Calculated properties

r2SCAN predicts that tetragonal Ba$_{6}$Gd$_{2}$Te$_{3}$O$_{18}$ (I4/mmm, tetragonal) has a theoretical energy gap of 3.8 eV. r2SCAN gives tetragonal CaCo$_{2}$Zn$_{2}$ (I4/mmm, tetragonal) a ρ of 5.77 g/cc, an energy relative to the most stable decomposition products of 299 meV atom⁻¹, a cohesive energy of 2.78 eV/atom and a density of states at the Fermi energy of 0.36 per eV per atom. r2SCAN gives rhombohedral Nb$_{2}$Co$_{3}$Sn$_{2}$ (R3m, rhombohedral) a ρ of 9.01 g/cc, an energy relative to the most stable decomposition products of 105 meV atom⁻¹, a cohesive energy of 4.95 eV/atom and a density of states at the Fermi energy of 0.32 per eV per atom. r²SCAN, for the best-conducting or the mean polarisation gives WO2F (P3121) a lowest plasmon energy ħω_p (highest-conductivity or averaged polarization) of 2.70 eV. r²SCAN+rVV10 gives tetragonal AgInSnSe$_{4}$ (I$\bar{4}$, tetragonal) a ρ of 5.61 g/cc, an energy relative to the most stable decomposition products of 6 meV atom⁻¹ and a cohesive energy of 3.34 eV/atom. r²SCAN+rVV10, from the Fermi surface gives hexagonal NaW$_{3}$Te$_{3}$ (P6$_{3}$/m, hexagonal) a mean plasma frequency of 1.73 eV. r2SCAN predicts that orthorhombic CaTaNbO$_{4}$ (Pma2, orthorhombic) has a ρ of 7.16 g/cc, an energy relative to the most stable decomposition products of 21 meV atom⁻¹ and a cohesive energy of 6.89 eV/atom. r2SCAN predicts that monoclinic KNaV$_{2}$W$_{2}$O$_{12}$ (Pc, monoclinic) has a net spin moment of 0.0 μB/atom. r²SCAN+D4 predicts that trigonal MgHfTe$_{2}$Br$_{2}$ (P$\bar{3}$m1, trigonal) has a ρ of 5.74 g/cc, an energy relative to the most stable decomposition products of 12 meV atom⁻¹ and a density of states at the Fermi energy of 0.11 per eV per atom. r²SCAN+rVV10 gives orthorhombic Mg$_{3}$HgSb$_{8}$ (C222, orthorhombic) an elastic shear modulus of 14 GPa and an elastic modulus of 36 GPa. r2SCAN predicts that orthorhombic Mn$_{5}$GeO$_{12}$ (Cmmm, orthorhombic) has a maximum on-site magnetic moment of 2.42 μ_B, a saturation magnetic polarisation J$_{s}$ of 0.00 T and an energy change from FM to the most stable non-FM ordering of -49 meV per magnetic atom. the Boltzmann equation for a metal (on r²SCAN's electron-phonon coupling, with PBEsol's spin-orbit correction) predicts that tetragonal KBaCu$_{2}$Sb$_{2}$ (P4mm, tetragonal) has an electron mean free path λ at room temperature (r2SCAN, with any SOC correction) of 4.2 nm, an intrinsic (phonon-limited) resistivity ρ$_{e}$-ph at room temperature (r²SCAN plus SOC correction, if any) of 79.35 μΩ·cm, a r2SCAN square-wire resistivity ρ (w = 8 nm, T = 300 K, any SOC correction included) of 77.1 μΩ·cm, an electron transport relaxation time τ$_{tr}$ at room temperature (Drude model, r2SCAN, incl. any SOC correction) of 10.8 fs, a resistivity anisotropy ρ$_{max}$/ρ$_{min}$ of 9.35 and a phonon contribution to the resistivity at room temperature along the best-conducting axis of 55.73 μΩ·cm. r2SCAN predicts that rhombohedral KAgTa$_{2}$O$_{6}$ (R32, rhombohedral) has a net spin moment of 0.0 μB/atom. r2SCAN predicts that the (110) facet of cubic ScHfCu$_{2}$ (Fm$\bar{3}$m, cubic) has an E$_{surf}$ of 1.6 J/m^2. r2SCAN gives RaS (Fm-3m) a net spin moment of 0.0 μB/atom. r²SCAN+rVV10 gives Na2MgIn3Te6 (R-3m) an E$_{f}$ of -0.7 eV/atom. r2SCAN gives monoclinic Ti$_{2}$V$_{3}$C$_{5}$ (C2/m, monoclinic) an elastic shear modulus of 218 GPa and an elastic modulus of 527 GPa. r2SCAN predicts that the (212) surface of Mo2TcSi (P42/mmc) has an E$_{surf}$ of 2.8 J/m^2. r2SCAN gives the (10$\bar{1}$0) facet of trigonal Y$_{3}$NiRh$_{2}$ (P$\bar{3}$m1, trigonal) (without spin polarization) a work function φ of 3.1 eV. r2SCAN gives tetragonal Au$_{3}$SbO$_{4}$ (I$\bar{4}$2m, tetragonal) an atomic volume of 17 Å³/atom. DD-r²SCANH with spin-orbit coupling gives orthorhombic MgGe$_{2}$F$_{6}$ (Pmn2$_{1}$, orthorhombic) a theoretical energy gap of 8.4 eV. r²SCAN+rVV10 predicts that rhombohedral Bi$_{9}$Sb$_{4}$As$_{3}$ (R3m, rhombohedral) has an E$_{f}$ of 0.0 eV/atom. r²SCAN+rVV10 predicts that hexagonal PtSn has a net spin moment of 0.0 μB/atom. HSEsol predicts that Mg5Ge4Te9 (P-3m1) has an E$_{f}$ of -0.5 eV/atom. r2SCAN gives the (111) surface of Cs3(P2O2F10)(PF6) (P-1) an E$_{surf}$ of 0.1 J/m^2. AMSET without the carriers' screening of phonons (r²SCAN's bands fitted to HSE06's, with spin-orbit coupling) predicts that cubic Ba$_{2}$AgP (Fm$\bar{3}$m, cubic) (temperature: 600, bands: hse06, carriers: holes, doping: 19) has a μ$_{p}$ at 600 K from AMSET of 58 cm²/Vs, a second-best-axis μ$_{p}$ at 600 K computed with AMSET of 58 cm²/Vs, a ratio of POP to total scattering rate for holes in the pristine crystal at T = 600 K of 90 %, a hole POP scattering rate at 600 K (undoped crystal) of 84.8 per ps, a μ$_{p}$ from AMSET at 600 K and 10¹⁹ holes/cm³ of 55 cm²/Vs and an AMSET electrical conductivity at 600 K for a hole concentration of 10¹⁹ cm⁻³ of 88 S/cm. r²SCAN, for one domain at 0 K predicts that orthorhombic BaMgZnS$_{3}$ (Pmn2$_{1}$, orthorhombic) has a magnitude of d$_{33}$ along [001] of 19.0 pC/N. DD-r²SCANH with spin-orbit coupling predicts that tetragonal Cd$_{2}$PCl (I$\bar{4}$2d, tetragonal) has a DD-r2SCANH minimum direct gap minus fundamental gap of 0.08 eV. Boltzmann equation in PET-MAD, on a structure that the potential relaxed and DFT didn't predicts that monoclinic Rb$_{2}$WO$_{2}$F$_{4}$ (Cm, monoclinic) (temperature: 300) has a coherence fraction κ$_{C}$/κ$_{L}$ at room temperature (MLIP, BTE) of 25.00 %, a relative contribution of four-phonon processes to the scattering of heat-carrying modes at room temperature, from the Boltzmann transport equation with a machine-learned potential of 21.0 %, a Λ at κ$_{cum}$/κ$_{L}$ = 0.5 (MLP-based phonon BTE, 300 K) of 4.6 nm, a κ$_{L}$ along a at room temperature (MLIP, BTE) of 0.73 W m-1 K-1, a MLIP-BTE κ$_{l}$ ∥ b at room temperature of 0.75 W m-1 K-1 and a κ$_{ph}$ ∥ c (300 K, BTE, ML potential) of 0.65 W m-1 K-1. r2SCAN predicts that orthorhombic TaCu$_{3}$Po$_{4}$ (Fmm2, orthorhombic) has a ρ of 8.79 g/cc, an energy relative to the most stable decomposition products of 78 meV atom⁻¹ and a cohesive energy of 3.53 eV/atom. r2SCAN gives monoclinic NdYO$_{2}$(O$_{2}$) (Cm, monoclinic) (remark: 4f levels left out) a theoretical energy gap of 4.2 eV. r2SCAN gives YMgCo4 (F-43m) an atomic volume of 14 Å³/atom.